Calculations on the Y-Ir-Sn compound Y2Ir2Sn (space group C2/c, no. 15) with G0W0 from r2SCAN yield an excited-electron lifetime at 2 eV from one-shot GW of 5.5 fs, a G₀W₀ IMFP for 2 eV electrons of 2.0 nm, a G₀W₀ IMFP for 5 eV electrons of 0.4 nm, a G0W0 quasiparticle lifetime of holes 2 eV below the Fermi level of 5.8 fs and a G0W0 hole inelastic mean free path at 2 eV of 1.3 nm. Calculations on ordered Mg0.75Zn0.25Se (space group Pmn21, no. 31) with r2SCAN yield an enthalpy of formation of -1.3 eV atom⁻¹. Calculations on Ag2HgSI2 (space group Cmc21, no. 36) with Boltzmann equation in r2SCAN yield a r2SCAN Boltzmann-equation mean phonon linewidth relative to frequency at room temperature of 10.77 %. Calculations on TmHgO (space group P4/nmm) with r2SCAN yield a bulk modulus B of 78 GPa. With r2SCAN, we obtain for the Ca-Pd-Cu compound Ca2PdCu2 (space group Immm, no. 71) a λep⟨(ħω)²⟩ in r²SCAN, including any correction for spin–orbit coupling of 48 meV² and an Allen-Dynes logarithmic average frequency ωln (r2SCAN, any SOC correction included) of 10.3 meV. With AMSET without the carriers' screening of phonons (r2SCAN's bands fitted to HSE06's, with spin-orbit coupling), we obtain for Bi2SeS2 (space group R-3m, no. 166) a fraction of electron scattering due to polar phonons in the pure crystal at 600 K of 96 %, a ratio of the maximum n-type power factor along the best axis to the worst-axis power factor at the same carrier concentration (AMSET, 600 K) of 28.8, a maximum n-type power factor along the best axis at 600 K (AMSET) of 6.1 μW/(cm K²), an electrical conductivity σ calculated with AMSET for 10¹⁹ cm⁻³ electron doping at 600 K of 93 S/cm and an electron mobility at n = 10¹⁹ cm⁻³ and 600 K (AMSET) of 58 cm² V⁻¹ s⁻¹. With G0W0 from r2SCAN (with r2SCAN's spin-orbit coupling added), we obtain for Na2ZnSi3O8 (space group P21, no. 4) a calculated min. direct gap (G0W0, incl. SOC) of 7.51 eV and a calculated difference between the direct and fundamental band gaps (G0W0+SOC) of 0.02 eV. Calculations on Rb5Sb2P2 (space group C2/m, no. 12) with r2SCAN yield a bulk modulus B of 14 GPa. Calculations on bismuth rhodium telluride (BiRhTe) (space group P213, no. 198) with strained cells' stresses (r2SCAN) yield a P-wave modulus (AMSET input) of 182 GPa. With an index that was given by hand, we obtain for gadolinium iridium silicide (GdIrSi3) (space group I4mm, no. 107) (gap: HSE06, wavelength: 248, period: 100, width: 30, height: 150) (remark: with an index that was given by hand) an extinction ratio of the wire-grid polariser at a wavelength of 248 nm of 25.3 dB, a wire-grid polarizer transmittance at 248 nm of 55 %, a film n at 248 nm of 1.34 and a k (film, λ = 248 nm) of 2.95. With G0W0 from r2SCAN (with r2SCAN's spin-orbit coupling added), we obtain for CsHgI3 (space group C2/m) a calculated min. direct gap (G0W0, incl. SOC) of 3.37 eV and a calculated difference between the direct and fundamental band gaps (G0W0+SOC) of 0.00 eV. Calculations on lithium calcium telluride (LiCa3Te4) (space group Pm-3m, no. 221) (wavelength: 633, thickness: 10) with r2SCAN+rVV10, for the best-conducting or the mean polarisation yield an energy ħω_pl of the lowest plasma resonance (highest-conductivity or mean polarisation) of 1.32 eV. With Boltzmann equation in PET-MAD, on a structure that the potential relaxed and DFT didn't, we obtain for LiBr (space group Fm-3m) (temperature: 300) a mean relative phonon linewidth at room temperature (BTE, machine-learning potential) of 36.88 %. With Boltzmann equation in r2SCAN+U, we obtain for lithium nickel oxide (Li3Ni5O10) (space group P1, no. 1) a relative contribution of phonon coherences to the lattice thermal conductivity at room temperature (BTE, r2SCAN+U) of 7.16 % and a mean relative phonon linewidth at room temperature (BTE, r2SCAN+U) of 1.81 %. With strained cells' stresses (r2SCAN), we obtain for zinc indium sulfide (Zn5In2S8) (space group I-4m2, no. 119) a P-wave modulus (AMSET input) of 95 GPa. With r2SCAN+U+rVV10, we obtain for scandium telluride (ScTe2) (space group Pnma, no. 62) a shear modulus of 16 GPa and a Young modulus of 42 GPa.